First-principles data

[r2SCAN+rVV10] monoclinic Cs2TlUCl6 (P21/c): formation energy per atom = -2.1 eV/atom
[r2SCAN] monoclinic Y3NiPd (P2/m): maximum local magnetic moment = 0.06 μB, saturation magnetic polarisation Js = 0.02 T, Fermi-level spin polarization magnitude = 12 %, energy gain of the FM state over the most stable alternative spin configuration = 7 meV per magnetic atom
[r2SCAN] hexagonal InGaO3 (P63/mmc), (21-30) surface plane: γ_surf = 1.4 J m-2
[r2SCAN] monoclinic Y2Mo4O15 (P21/c): shear modulus G = 28 GPa, Young's modulus (Y) = 71 GPa
[r2SCAN] trigonal NiGa3 (P-3m1): mass density = 6.97 g/cc, formation energy with respect to competing phases = 64 meV per atom, cohesive energy Ec = 3.51 eV/atom, electronic density of states at the Fermi level N(EF) = 0.37 per eV per atom
[r2SCAN] hexagonal Sr10V6O25 (P-6): formation energy per atom = -3.1 eV/atom
[r2SCAN] tetragonal Tm2CuAl (P4/mmm), (102) surface plane: electron work function = 3.5 eV
[r2SCAN] tetragonal Ba2YInO3 (P4/nmm): specific surface energy of the easiest face in its most favourable termination = 0.42 J m-2